When W substituting for Zr (site 1 of 2) in ScHfZr6 in P-6m2 (1 in 18) is calculated with PBEsol, the ΔE_sub is 1.24 eV.
We ran r2SCAN on a neutral Co-site vacancy in Co2PtNi2Al3 in No. 65 (32-atom cell, chemical potentials of the pure elements) and found that its E_f is -0.99 eV.
We ran MACE-MPA-0+D3(BJ) (machine-learned potential) on a neutral Cd-site vacancy (site 2 of 3) in ordered Cd0.625Zn0.375S0.875Te0.125 in No. 8 (32-atom cell, chemical potentials of the pure elements) and found that its E_f is 2.33 eV.
We ran r2SCAN on a neutral Zn vacancy in BaZn2Ga6 in P4/mmm (36-atom cell) and found that its DOS within ~0.4 eV of EF is 0.348 states/eV per atom.
We ran r2SCAN on K2TiBr4I2 in No. 12 and found that its a-axis lattice constant is 13.26 Å, its unit-cell edge length b is 7.465 Å and its lattice constant c is 7.649 Å.
When In substituting for Si (next to 4 Ni) in VNiSi in No. 156 (on 1 of 12 sublattice sites) is calculated with r2SCAN, the DOS within ~0.4 eV of EF is 0.544 states/eV per atom, the spin polarisation near the Fermi level is 7.09 %, the net spin magnetization integrated over the cell is 8.006 μ_B and the maximum spin magnetic moment on a single atom is 1.130 μ_B.
When V2IrCo2 in No. 127 is calculated with r2SCAN, the formation enthalpy is -0.20 eV atom⁻¹.
When Pt4Ni3Sn in No. 139 is calculated with HSE06 (remark: doubtful: the run may have ended in a false, metastable or unconverged electronic or spin state), the DOS within ~0.2 eV of EF is 0.313 states/eV per atom, the spin polarisation near the Fermi level is -40.35 % and the maximum spin magnetic moment on a single atom is 1.258 μ_B.
When Au substituting for Pd in L12 FePd3 in Pm-3m (1 in 24) is calculated with HSE06 (remark: doubtful), the net spin magnetization integrated over the cell is 36.28 μ_B.
We ran HISS on Cd2GeAs4 in No. 62 and found that its calculated largest energy gap near the Fermi level is 0.977 eV and its calculated gap between the highest occupied and lowest unoccupied levels is 0.977 eV.
When the neutral Ga self-interstitial in ordered In0.75Ga0.25P0.25Sb0.75 in No. 160 (32-atom cell, chemical potentials of the pure elements) is calculated with HSE06 (remark: doubtful: it includes the strain energy of another functional's geometry), the E_f is 1.72 eV.
We ran r2SCAN+D3(BJ) on V2CrS6 in No. 12 and found that its volume per atom is 18.0 Å³ per atom.
When ordered ZrIn0.5Al0.5 in No. 47 is calculated with AM05, the lowest Γ-point phonon frequency excluding acoustic modes (imaginary reported as negative) is 102.1 cm⁻¹.
We ran r2SCAN on a (10-10)-oriented film of Pd2Ga2Al (≈11-Å-thick layer with the outermost Ga substituted by Tl, indices in the ordered crystal's lattice basis) and found that its calculated band gap Eg is 0.00 eV.
When the (0001) surface of TaNi3 in R-3m (12.8 Å film) is calculated with PBEsol, the DOS within ~0.2 eV of EF is 0.428 states/eV per atom.
When Hf substituting for Zr (8-fold site) in Zr5Pb3 in No. 193 (5% Hf doping) is calculated with BEEF-vdW, the DOS within ~0.4 eV of EF is 0.730 states/eV per atom.